Calculated properties

With r²SCAN, we obtain for C11b WSi$_{2}$ (112)[1$\bar{1}$0] symmetric tilt grain boundary containing interstitial H (area per solute atom of 0.82 nm²) (remark: not checked against measurements) a most negative segregation energy from an interstitial site in bulk WSi$_{2}$ (negative if segregation is favoured) of -1.10 eV.